According to TASK on r2SCAN geometries, 3C-SiC (F-43m) containing 1.5×10²¹ cm⁻³ of substitutional Zn_C (3.12% of the C sublattice) (periodically repeated neutral dopants, lattice constants fixed at the undoped r2SCAN values, no SOC) (remark: not checked against measurements) has a doped-to-pristine valence band velocity ratio with band folding removed, at the level reached by one hole per dopant of 0.92, a retained unfolding weight (valence band, at the level for 1 hole per dopant) of 71 %, a Zn contribution to the valence band at the one-hole-per-dopant level of 0.8 % and a pristine-crystal projected weight of the VB on the substituted atom at the level one hole per dopant would reach of 2.3 %.
According to HSE06 on r2SCAN geometries, ZnTe (F-43m) with a substitutional arsenic concentration of 1.1×10²¹ cm⁻³ (6.25% of the tellurium sublattice) (periodic dopant array, charge state q = 0, cell fixed to the undoped r2SCAN+rVV10 lattice, no SOC) (remark: not checked against measurements) has a band velocity at the Fermi surface normalized to the undoped band's (corrected for the dopant array's band folding) of 1.01, an unfolded spectral weight at the Fermi level of 88 %, a site-projected band weight on As (Fermi surface) of 8.6 % and a Fermi-surface band character from the original atom on the dopant site, before substitution of 5.3 %.
According to HSE06 on r2SCAN geometries, cubic BN (F-43m) doped with C on 3.12% of the N sites (2.7×10²¹ cm⁻³) (without spin-orbit coupling, r2SCAN cell size and shape kept as before doping, periodically spaced neutral dopants, local point group -43m) (remark: not checked against measurements; another form is close in energy, and other methods may prefer it; the mass is rough, as the band is strongly mixed) has a band velocity at the Fermi surface normalized to the undoped band's (corrected for the dopant array's band folding) of 0.94.
According to TASK on r2SCAN geometries, 1.4×10²¹ cm⁻³ Be-doped InAlP2 (P-4m2 host, Al-site dopant fraction 12.5%) (long-range-ordered alloy, regularly spaced neutral dopants, constrained to the pristine r2SCAN cell, no SO coupling) (remark: not checked against measurements) has a band velocity at the Fermi surface normalized to the undoped band's (corrected for the dopant array's band folding) of 1.01, an unfolded spectral weight at the Fermi level of 93 %, a site-projected band weight on Be (Fermi surface) of 1.2 % and a Fermi-surface band character from the original atom on the dopant site, before substitution of 0.7 %.
According to HSE06 on r2SCAN geometries, Zn2SnO4 (P4122) with 25% Ce substitution for Sn (3.1×10²¹ cm⁻³) (periodically repeated neutral dopants, lattice constants fixed at the undoped r2SCAN values, no SOC) (remark: not checked against measurements) has a conduction electron group velocity as a fraction of the undoped band's at the filling level for one electron per dopant atom, corrected for folding by the dopant superlattice of 1.04, an unfolded CB spectral weight at EF assuming 1 e⁻ per dopant of 78 %, a proportion of conduction-band wavefunction weight on Ce sites at EF assuming one electron per dopant of 4.4 % and a host CB weight on the substitution site before doping (at EF for one electron per dopant) of 6.1 %.
According to LAK on r2SCAN geometries, 3C-SiC (F-43m) containing 1.5×10²¹ cm⁻³ of substitutional Mn_Si (3.12% of the Si sublattice) (periodically repeated neutral dopants, lattice constants fixed at the undoped r2SCAN values, no SOC) (remark: not checked against measurements) has a conduction electron group velocity as a fraction of the undoped band's at the filling level for one electron per dopant atom, corrected for folding by the dopant superlattice of 0.84, an unfolded CB spectral weight at EF assuming 1 e⁻ per dopant of 75 %, a proportion of conduction-band wavefunction weight on Mn sites at EF assuming one electron per dopant of 22 % and a host CB weight on the substitution site before doping (at EF for one electron per dopant) of 2.3 %.
According to LAK on r2SCAN geometries, GaP:Mg (F-43m, N_Mg = 7.7×10²⁰ cm⁻³, 3.12% of Ga sites) (periodically repeated neutral dopants, lattice constants fixed at the undoped r2SCAN values, no SOC) (remark: not checked against measurements) has a band velocity at the Fermi surface normalized to the undoped band's (corrected for the dopant array's band folding) of 0.94, an unfolded spectral weight at the Fermi level of 92 %, a site-projected band weight on Mg (Fermi surface) of 0.7 % and a Fermi-surface band character from the original atom on the dopant site, before substitution of 0.8 %.
According to TASK on r2SCAN geometries, ZnTe:I (F-43m, N_I = 2.8×10²⁰ cm⁻³, 1.56% of Te sites) (periodic dopant array, charge state q = 0, cell fixed to the undoped r2SCAN+rVV10 lattice, no SOC) (remark: not checked against measurements) has a band velocity at the Fermi surface normalized to the undoped band's (corrected for the dopant array's band folding) of 0.98, an unfolded spectral weight at the Fermi level of 98 %, a site-projected band weight on I (Fermi surface) of 1.3 % and a Fermi-surface band character from the original atom on the dopant site, before substitution of 0.7 %.
At the TASK on r2SCAN geometries level, Zn2SnO4 (P4122) with a 3.12% Al fraction on the Zn sublattice (7.7×10²⁰ cm⁻³) (charge-neutral periodic doping, site bonded to 6 oxygen atoms, cell fixed to the undoped r2SCAN lattice, no spin-orbit interaction) (remark: not checked against measurements) shows a band velocity at the Fermi surface normalized to the undoped band's (corrected for the dopant array's band folding) of 0.99, an unfolded spectral weight at the Fermi level of 99 %, a site-projected band weight on Al (Fermi surface) of 0.3 % and a Fermi-surface band character from the original atom on the dopant site, before substitution of 0.5 %.
At the DFT-r2SCAN level, GaSb:Bi (F-43m, N_Bi = 5.5×10²⁰ cm⁻³, 3.12% of Sb sites) (periodic dopant array, charge state q = 0, cell fixed to the undoped r2SCAN+rVV10 lattice, no SOC) (remark: not checked against measurements) shows a conduction electron group velocity as a fraction of the undoped band's at the filling level for one electron per dopant atom, corrected for folding by the dopant superlattice of 1.01, an unfolded CB spectral weight at EF assuming 1 e⁻ per dopant of 99 %, a proportion of conduction-band wavefunction weight on Bi sites at EF assuming one electron per dopant of 1.6 % and a host CB weight on the substitution site before doping (at EF for one electron per dopant) of 1.6 %.
According to DFT-r2SCAN, InAlP2 (P-4m2) with 6.25% of the P sites occupied by Te (1.4×10²¹ cm⁻³) (long-range-ordered alloy, regularly spaced neutral dopants, constrained to the pristine r2SCAN cell, no SO coupling) (remark: not checked against measurements) has a band velocity at the Fermi surface normalized to the undoped band's (corrected for the dopant array's band folding) of 1.02, an unfolded spectral weight at the Fermi level of 93 %, a site-projected band weight on Te (Fermi surface) of 3.3 % and a Fermi-surface band character from the original atom on the dopant site, before substitution of 2.1 %.
At the DFT-r2SCAN level, the P6₃mc phase of InN with 2.78% of its indium atoms replaced by tin (8.9×10²⁰ cm⁻³) (periodically repeated neutral dopants, lattice constants fixed at the undoped r2SCAN values, no SOC) (remark: not checked against measurements) shows a band velocity at the Fermi surface normalized to the undoped band's (corrected for the dopant array's band folding) of 1, an unfolded spectral weight at the Fermi level of 98 %, a site-projected band weight on Sn (Fermi surface) of 1.4 % and a Fermi-surface band character from the original atom on the dopant site, before substitution of 1.1 %.